DFT results

Within r2SCAN+rVV10 shifted to the HSE06 gap, caesium calcium bromide (CsCaBr3) (I4/mcm, #140) is found to have a refractive index at long wavelengths of 1.74, an electronic permittivity of 3.03, a refractive index at 589 nm of 1.77, a birefringence at long wavelengths of 0.005, a birefringence at 589 nm of 0.005 and a Abbe number of 35.

the potassium lithium niobium oxide K2LiNbO4 (C2/m, #12) was studied in r2SCAN shifted to the HSE06 gap, where its refractive index at long wavelengths equals 1.70, its electronic permittivity equals 2.90, its refractive index at 589 nm equals 1.73, its birefringence at long wavelengths equals 0.024, its birefringence at 589 nm equals 0.025 and its Abbe number equals 41.

the barium scandium titanium oxide Ba6Sc2Ti4O17 (P63/mmc, #194) was studied in r2SCAN shifted to the HSE06 gap, where its refractive index at long wavelengths equals 2.02, its electronic permittivity equals 4.08, its refractive index at 589 nm equals 2.07, its birefringence at long wavelengths equals 0.052, its birefringence at 589 nm equals 0.055 and its Abbe number equals 31.

Cs2NiI4 (Cmmm) was studied in r2SCAN+U+rVV10 shifted to the HSE06 gap, where its refractive index at long wavelengths equals 1.84, its electronic permittivity equals 3.40, its refractive index at 589 nm equals 2.01, its birefringence at long wavelengths equals 0.199, its birefringence at 589 nm equals 0.389 and its onset of direct absorption at 1 per μm equals 2.23 eV.

Cs7Fe4Te8 (Cc) was studied in r2SCAN+rVV10 shifted to the HSE06 gap, where its refractive index at long wavelengths equals 2.40, its electronic permittivity equals 5.74, its refractive index at 589 nm equals 2.61, its birefringence at long wavelengths equals 0.021, its birefringence at 589 nm equals 0.167 and its onset of direct absorption at 1 per μm equals 1.51 eV.

Within r2SCAN shifted to the HSE06 gap with spin–orbit coupling, TlTaO3 (P-31c) is found to have a refractive index at long wavelengths of 2.20, an electronic permittivity of 4.85, a refractive index at 589 nm of 2.30, a birefringence at long wavelengths of 0.051, a birefringence at 589 nm of 0.058 and a Abbe number of 17.

the calcium cobalt fluoride CaCoF5 (C2/c, #15) was studied in r2SCAN+U shifted to the HSE06 gap, where its refractive index at long wavelengths equals 1.50, its electronic permittivity equals 2.26, its refractive index at 589 nm equals 1.52, its birefringence at long wavelengths equals 0.095, its birefringence at 589 nm equals 0.109 and its Abbe number equals 35.

Cs2Rb2P2O7 (C2/m, #12) was studied in r2SCAN shifted to the HSE06 gap, where its refractive index at long wavelengths equals 1.60, its electronic permittivity equals 2.56, its refractive index at 589 nm equals 1.61, its birefringence at long wavelengths equals 0.011, its birefringence at 589 nm equals 0.011 and its Abbe number equals 71.

Within r2SCAN shifted to the HSE06 gap, lutetium mononitride (LuN) (Fm-3m, #225) is found to have a refractive index at long wavelengths of 3.02, an electronic permittivity of 9.09, a refractive index at 589 nm of 3.26, an onset of direct absorption at 1 per μm of 1.58 eV, a computed onset above band gap of 0.73 eV and an onset of direct absorption at 10 per μm of 1.68 eV.

the lithium lead bismuth selenide LiPb2BiSe4 (P2/m, #10) was studied in r2SCAN+rVV10 shifted to the HSE06 gap, where its refractive index at long wavelengths equals 4.23, its electronic permittivity equals 17.9, its refractive index at 589 nm equals 5.62, its birefringence at long wavelengths equals 0.213, its birefringence at 589 nm equals 1.523 and its onset of direct absorption at 1 per μm equals 0.89 eV.

the bismuth scandium chromium oxide Bi3ScCr2O12 (C2/c, #15) was studied in r2SCAN shifted to the HSE06 gap, where its refractive index at long wavelengths equals 2.36, its electronic permittivity equals 5.57, its refractive index at 589 nm equals 2.52, its birefringence at long wavelengths equals 0.091, its birefringence at 589 nm equals 0.127 and its Abbe number equals 9.5.

CsCuAlF6 (Pnma) was studied in r2SCAN shifted to the HSE06 gap, where its refractive index at long wavelengths equals 1.45, its electronic permittivity equals 2.11, its refractive index at 589 nm equals 1.46, its birefringence at long wavelengths equals 0.038, its birefringence at 589 nm equals 0.042 and its Abbe number equals 89.

Cs3Tl2I3Br2 (I4/mmm, #139) was studied in r2SCAN+rVV10 shifted to the HSE06 gap, where its refractive index at long wavelengths equals 1.77, its electronic permittivity equals 3.15, its refractive index at 589 nm equals 1.83, its birefringence at long wavelengths equals 0.006, its birefringence at 589 nm equals 0.005 and its Abbe number equals 19.

Within r2SCAN shifted to the HSE06 gap, CdPdTeO6 (P-31c, #163) is found to have a refractive index at long wavelengths of 2.27, an electronic permittivity of 5.15, a refractive index at 589 nm of 2.39, a birefringence at long wavelengths of 0.239, a birefringence at 589 nm of 0.291 and a Abbe number of 13.

Within r2SCAN shifted to the HSE06 gap, BaSr11Al4O16F4 (P422, #89) is found to have a refractive index at long wavelengths of 1.76, an electronic permittivity of 3.10, a refractive index at 589 nm of 1.78, a birefringence at long wavelengths of 0.011, a birefringence at 589 nm of 0.012 and a Abbe number of 52.

Within r2SCAN+rVV10 shifted to the HSE06 gap, the platinum tin oxide Pt2SnO6 (C2/m, #12) is found to have a refractive index at long wavelengths of 2.39, an electronic permittivity of 5.70, a refractive index at 589 nm of 2.49, a birefringence at long wavelengths of 0.496, a birefringence at 589 nm of 0.555 and a Abbe number of 19.

Within r2SCAN+rVV10 shifted to the HSE06 gap, CdGa2Cl8 (C2/m) is found to have a refractive index at long wavelengths of 1.75, an electronic permittivity of 3.06, a refractive index at 589 nm of 1.78, a birefringence at long wavelengths of 0.059, a birefringence at 589 nm of 0.063 and a Abbe number of 40.

MgZnSeS (R3m) was studied in r2SCAN shifted to the HSE06 gap, where its refractive index at long wavelengths equals 2.21, its electronic permittivity equals 4.87, its refractive index at 589 nm equals 2.31, its birefringence at long wavelengths equals 0.041, its birefringence at 589 nm equals 0.062 and its Abbe number equals 15.

BiCrGeO6 (P42nm, #102) was studied in r2SCAN+U shifted to the HSE06 gap, where its refractive index at long wavelengths equals 2.26, its electronic permittivity equals 5.09, its refractive index at 589 nm equals 2.39, its birefringence at long wavelengths equals 0.147, its birefringence at 589 nm equals 0.137 and its onset of direct absorption at 1 per μm equals 2.73 eV.

Within r2SCAN shifted to the HSE06 gap, the titanium technetium rhodium germanide TiTcRhGe (F-43m, #216) is found to have a refractive index at long wavelengths of 5.22, an electronic permittivity of 27.2, a refractive index at 589 nm of 6.03, an onset of direct absorption at 1 per μm of 0.68 eV, a computed onset above band gap of 0.07 eV and an onset of direct absorption at 10 per μm of 1.59 eV.

Within r2SCAN+rVV10 shifted to the HSE06 gap, the cesium yttrium cobalt sulfide CsYCoS3 (Cmcm, #63) is found to have a refractive index at long wavelengths of 2.18, an electronic permittivity of 4.77, a refractive index at 589 nm of 2.33, a birefringence at long wavelengths of 0.220, a birefringence at 589 nm of 0.338 and an onset of direct absorption at 1 per μm of 2.57 eV.

Within r2SCAN shifted to the HSE06 gap with spin–orbit coupling, CsNa2SbBr6 (R3) is found to have a refractive index at long wavelengths of 1.96, an electronic permittivity of 3.83, a refractive index at 589 nm of 2.06, a birefringence at long wavelengths of 0.001, a birefringence at 589 nm of 0.007 and a Abbe number of 12.

Within r2SCAN shifted to the HSE06 gap, the cesium calcium cadmium fluoride Cs4CaCd3F12 (Im-3m, #229) is found to have a refractive index at long wavelengths of 1.55, an electronic permittivity of 2.41, a refractive index at 589 nm of 1.56, a Abbe number of 76, an onset of direct absorption at 1 per μm of 7.21 eV and a computed onset above band gap of 1.21 eV.

Tl2UGeS4 (P2/m, #10) was studied in r2SCAN+rVV10 shifted to the HSE06 gap, where its refractive index at long wavelengths equals 2.91, its electronic permittivity equals 8.45, its refractive index at 589 nm equals 3.26, its birefringence at long wavelengths equals 0.110, its birefringence at 589 nm equals 0.304 and its onset of direct absorption at 1 per μm equals 2.26 eV.

the cesium sodium titanium fluoride Cs2NaTiF6 (C2/m, #12) was studied in r2SCAN+U shifted to the HSE06 gap, where its refractive index at long wavelengths equals 1.52, its electronic permittivity equals 2.30, its refractive index at 589 nm equals 1.53, its birefringence at long wavelengths equals 0.003, its birefringence at 589 nm equals 0.003 and its Abbe number equals 76.

SrLaCuTeS2 (Cmcm, #63) was studied in r2SCAN+rVV10 shifted to the HSE06 gap, where its refractive index at long wavelengths equals 2.49, its electronic permittivity equals 6.20, its refractive index at 589 nm equals 2.71, its birefringence at long wavelengths equals 0.105, its birefringence at 589 nm equals 0.130 and its onset of direct absorption at 1 per μm equals 2.51 eV.

K3Ta3Si2O13 (P-62m, #189) was studied in r2SCAN shifted to the HSE06 gap, where its refractive index at long wavelengths equals 1.88, its electronic permittivity equals 3.55, its refractive index at 589 nm equals 1.92, its birefringence at long wavelengths equals 0.078, its birefringence at 589 nm equals 0.091 and its Abbe number equals 31.

the rubidium molybdenum fluoride Rb3MoF8 (Cmc21, #36) was studied in r2SCAN+U shifted to the HSE06 gap, where its refractive index at long wavelengths equals 1.56, its electronic permittivity equals 2.43, its refractive index at 589 nm equals 1.58, its birefringence at long wavelengths equals 0.017, its birefringence at 589 nm equals 0.018 and its onset of direct absorption at 1 per μm equals 3.00 eV.

Within r2SCAN shifted to the HSE06 gap, the terbium yttrium nitride TbY4N5 (I4/mmm, #139) is found to have a refractive index at long wavelengths of 2.95, an electronic permittivity of 8.67, a refractive index at 589 nm of 2.99, a birefringence at long wavelengths of 0.005, a birefringence at 589 nm of 0.011 and an onset of direct absorption at 1 per μm of 1.38 eV.

Within r2SCAN shifted to the HSE06 gap, Li2TbSbSe4 (P2/m) is found to have a refractive index at long wavelengths of 3.02, an electronic permittivity of 9.12, a refractive index at 589 nm of 3.59, a birefringence at long wavelengths of 0.197, a birefringence at 589 nm of 0.435 and an onset of direct absorption at 1 per μm of 2.17 eV.

Rb5Au3O2 (Pbam) was studied in r2SCAN+rVV10 shifted to the HSE06 gap, where its refractive index at long wavelengths equals 2.02, its electronic permittivity equals 4.09, its refractive index at 589 nm equals 2.16, its birefringence at long wavelengths equals 0.048, its birefringence at 589 nm equals 0.051 and its onset of direct absorption at 1 per μm equals 2.14 eV.

C22H24O6S2 (P-1) was studied in r2SCAN+rVV10 shifted to the HSE06 gap, where its refractive index at long wavelengths equals 1.77, its electronic permittivity equals 3.13, its refractive index at 589 nm equals 1.81, its birefringence at long wavelengths equals 0.269, its birefringence at 589 nm equals 0.305 and its Abbe number equals 28.